DFT results

Formula, Space group, System, Functional, Remark, Surface energy [J/m²]
Fe3Co7 (110), P4/mmm, -, r2SCAN, -, 2.6
Heusler Co2MnSi, Fm-3m, (100) surface, r2SCAN, -, 2.6
LiLa2MoO6 (011), P21/c, a different cut, r2SCAN, -, 0.9
palmierite-type Ba3Nb2O8 (10-11), -, -, r²SCAN+rVV10, -, 0.8
Ba7SrTi8O24 (001), I4mm, -, r²SCAN+U, may be polar, 1.2
hexagonal YGaO3 (10-10), P63cm, -, r2SCAN, -, 1.1
Pd2SeI2, I41/amd, (213) surface, r²SCAN+rVV10, may be polar, 0.5
Ga2BiSb, I-42d, (102) surface, r²SCAN+rVV10, -, 0.6
NaGdTi2O6 (210), Pmn21, -, r²SCAN+U, -, 1.2
KYTe2, R-3m, (10-17) surface, r²SCAN+rVV10, -, 0.5
Al4SiC4, Pnma, (102) surface, r²SCAN+rVV10, -, 2.2
TiO(SO4), C2/c, (011) facet, r2SCAN, -, 0.6
Dy2Mo2O7, Fd-3m, (111) surface, r2SCAN, -, 1.1
Ag3AsS4 (101), I-42m, -, r2SCAN, -, 0.2
InAlSb2, P-4m2, (001) surface, r²SCAN+rVV10, -, 0.8
CsAsCl4 (302), Pbcm, -, r2SCAN, -, 0.1